Calculated properties

Compound & Symmetry & Case & Functional & Remark & Substitution energy E$_{sub}$ [eV] \\
\hline
SnGe5S3Te3 & P1 & Ga substituting for Ge (site 3 of 5), 1 in 10 & rev-vdW-DF2 & doubtful: it includes the strain energy of another functional's geometry & 0.02 \\
Ga5Al3N6As2 & P3m1 & Ge substituting for As (next to 4 Ga), 1 in 6 & DFT (PBEsol) & doubtful & 0.07 \\
Mo3B2 & P4/mbm & Zr substituting for Mo (12-fold site), 1 in 18 & r2SCAN meta-GGA & doubtful & 0.14 \\
CuZnF$_5$ & C2/c, no. 15 & Cl dopant on a F site (ClF) (site 1 of 3), 1 in 20 & vdW-DF2 & not the ground state; doubtful: it includes the strain energy of another functional's geometry & 1.74 \\
stannite copper cadmium germanium selenide & I$\bar{4}$2m, no. 121 & Sb dopant on a Se site (SbSe), 1 in 16 & r²SCAN+SOC & doubtful: it includes the strain energy of another functional's geometry & 1.42 \\
WZnAl$_2$ & I4/mmm, no. 139 & Ga dopant on an Al site (GaAl), 1 in 18 & r2SCAN meta-GGA & - & 0.33 \\
tristrontium tungstate & R$\bar{3}$, no. 148 & Mo dopant on a W site (MoW) (site 1 of 2), 1 in 4 & DFT (PBEsol) & - & 1.01 \\
chalcopyrite magnesium silicon arsenide & I$\bar{4}$2d, no. 122 & Sb dopant on a Si site (SbSi), 1 in 16 & LAK & doubtful: it includes the strain energy of another functional's geometry & 1.59 \\
germanium disulphide & I$\bar{4}$2d, no. 122 & Cd dopant on a Ge site (CdGe), 1 in 10 & DFT (PBEsol) & doubtful & 2.27 \\
Ta$_2$RuSi$_2$ & C2/m, no. 12 & Al dopant on a Si site (AlSi), 1 in 12 & DFT (PBEsol) & - & 1.07 \\
scandium orthoaluminate perovskite & Pnma, no. 62 & Mn dopant on an Al site (MnAl), 1 in 8 & HSE06 hybrid DFT & - & 3.61 \\
SrZn$_2$P$_2$ & P$\bar{3}$m1, no. 164 & Cu dopant on a Zn site (CuZn), 1 in 12 & AM05 & doubtful: it includes the strain energy of another functional's geometry & 0.72 \\